Simulation summary

Calculations on Te5S (space group P1) with HSE06+D3(BJ) yield a mean electron effective mass of 0.11 electron masses.